Computed values

When a Hf atom occupying a Mg lattice site in rock salt MgO (charge 0, spin 1, about C2h symmetry, nucleus: O with 5 Mg at 2.02 to 2.18 Å and 1 Hf at 2.22 Å, 2.22 Å from the atom with the most spin, mean of 2 alike) is calculated with PBEsol on HSE06 geometries (remark: another electronic state than HSE06's; not a gapped ground state in this method), the ¹⁷O A_iso is -19.5 MHz, the anisotropic ¹⁷O hyperfine coupling constant b (A∥ = a + 2b) is 1.66 MHz, the ¹⁷O quadrupole coupling constant is 0.10 MHz and the N↑ − N↓ in the atom's Voronoi cell is 0.071 electrons. When an orthorhombic (Pca2_1) HfO₂(001) ferroelectric capacitor with Mo(110) electrodes at zero bias (8 cation planes thick, bcc Mo strained to fit the film, abrupt single-domain model, polarization counted from cubic fluorite, with 1/2 O removed for each outermost cation at its top interface, polarized toward the top interface, planes counted from the interface that the polarization points away from) is calculated with r2SCAN+rVV10 (remark: not checked against measurements), the local cation–anion polar displacement normal to the interface at cation plane 2 is 0.24 Å, the local cation–anion polar displacement normal to the interface at cation plane 3 is 0.26 Å, the local cation–anion polar displacement normal to the interface at cation plane 4 is 0.26 Å, the local cation–anion polar displacement normal to the interface at cation plane 5 is 0.26 Å, the local cation–anion polar displacement normal to the interface at cation plane 6 is 0.26 Å and the local cation–anion polar displacement normal to the interface at cation plane 7 is 0.25 Å. When randomly distributed substitutional Si on Al sites in IrAl (Pm3̄m) (11.8 per 100 lattice sites, or 24% of the Al sites, atoms at rest, averaged over directions) is calculated with r2SCAN + Kubo-Greenwood on PBEsol geometries (remark: over 15% unsure, as the sampled cells differ; the extrapolation to zero broadening is over 20% unsure; may be somewhat high, as the method gives the perfect crystal a resistivity too; a cell changed shape, which a film might not allow), the residual resistivity ρ_0 is 7.9 micro-ohm cm and the specific residual resistivity of the defects ρ_0/c is 0.67 μΩ cm per % of sites. We ran DD-PBE0 on HSE06 geometries on a Sr–Ta defect pair (Sr_Zr–Ta_Zr) in monoclinic ZrO₂ (charge 0, spin 1/2, about C1 symmetry, nucleus: Zr with 7 O at 2.04 to 2.31 Å, 3.91 Å from the atom with the most spin) (remark: this charge is never the stable one; the isotropic part lacks core polarization) and found that its ⁹¹Zr dipolar hyperfine term T (A∥ = a_iso + 2T) is -3.58 MHz. We ran r2SCAN ΔSCF on HSE06 geometries on an O atom (bonded to 2 Si at 1.62 to 1.64 Å and 1 In at 2.48 Å; 5.0 Å from the defect's centre; 0.5 Å into the amorphous SiO2 from the interface) at an O vacancy (charge 0; 2.9 Å into the amorphous SiO2 from the interface) in a stack of amorphous InGaZnO₄ capped with amorphous SiO₂ (model no. 2) (remark: atoms' shifts narrowly missed their lab check; one small model of the interface; includes a wider rearrangement of the stack; atoms move off their sites; the carrier is trapped on other atoms nearby; not converged with the cell's size) and found that its O 1s core-level shift relative to the same atom in the defect-free structure is 1.79 eV. We ran PBEsol ΔSCF on r2SCAN+rVV10 geometries on an Al atom (in AlCl2; bonded to 2 Cl, and to 2 O of the surface) of reacted AlCl3 (split into AlCl2 (on Hf and O) and Cl (on Hf)) on bare monoclinic HfO2(001) (coverage 0.95 per nm²) (remark: its lab check passed, but had no case like this; the surface is metastable, as it has a lower form; its calibration, in a metal, may not carry over; other products may be lower) and found that its BE(Al 2p3/2) relative to E_vac of the surface prior to adsorption (single-line experimental calibration) is 79.30 eV. We ran rev-vdW-DF2 with HSE06 band edges on a C atom occupying an Al lattice site in ordered AlSb₀.₁₂₅As₀.₈₇₅ (F4̄3m) (an ordered alloy, on the 16e site with 3 As + 1 Sb neighbours at a mean 2.49 Å, with the pure elements as reservoirs) (remark: not checked against measurements) and found that its formation energy with the Fermi level at midgap is 4.23 eV and its most stable charge state with the Fermi level at midgap is 1 e. When the aqueous Y(OH)F(H₂O)-OY(OH)₂(H₂O) + OH⁻ reaction (Y–O cleavage, Y₂O₃ cluster model) (3 further explicit waters, etchant at 1 mol/L, hydrolysis) is calculated with PBE0-D3(BJ)/SMD//B3LYP-D4 (remark: this method missed its lab check; includes the metal's uptake of water; the metal may hold too few waters; forms with a further bridge, which can be much lower, were left out), the ΔG_TS relative to the free reactants for Y–O bond scission at 25 °C is -32.5 kJ/mol and the relative Gibbs energy of the post-reaction complex (25 °C, separated reactants as zero) is -39.1 kJ/mol. We ran RPBE//r2SCAN+rVV10 on the reaction PH2C(CH3)3(g) → PHC(CH3)3* + H* (dissociative adsorption; PHC(CH3)3 goes to the In atom and H to the P atom) at two bonded surface atoms (bare In and bare P) on clean InP(111)A-(2×2) surface (1.80 nm² cell) (remark: not checked against measurements) and found that its adsorption energy prior to reaction, negative for binding is -0.08 eV and its ΔE_rxn from the separated reactants to the product is 0.02 eV. We ran r2SCAN on a Zn atom (bonded to 4 O; 2.98 Å from the defect) (the lower in coupling of 2 such) at interstitial H (charge -1; as H on metal; nearest metals In at 1.8 Å, Zn at 1.9 Å, Zn at 2.5 Å, Zn at 3.0 Å and Zn at 3.0 Å) in amorphous In-Ga-Zn oxide (In:Ga:Zn = 1:3:6) (remark: such values missed their lab check; a learned potential made the glass; usually not the lowest form at this charge) and found that its ⁶⁷Zn quadrupolar coupling constant C_Q is -18.4 MHz and its asymmetry parameter η of the electric field gradient tensor is 0.68. We ran PBEsol on the band of the rock of CH3 bonded to C (mixed with the C-C stretch of CH3 bonded to C; one mode per cell) at the reacting site after the step Ru(EtCp)2 → C14H17Ru* + H* (Ru(EtCp)2 dissociates at a C-H bond of an ethyl's CH3) on Ir(111), with a quarter layer of O in fcc hollows (2×2) (1.0 nm² cell) (remark: such values missed their lab check in r2SCAN+rVV10; the product may have lower forms) and found that its harmonic vibrational frequency is 1053 1/cm. When the F PKA in AlF₃ (α-AlF3 structure, bonded to 2 Al, 176-atom cell at 0 K, kicked about 3° off [0001], 54° from pointing at a bonded neighbour, on a line that passes 0.8 Å from the F atom 4.1 Å ahead) is calculated with r2SCAN molecular dynamics (remark: not checked against measurements), the TDE for any surviving defect is 15.0 eV and the TDE for Frenkel pair production (PKA or any other atom) is 15.0 eV.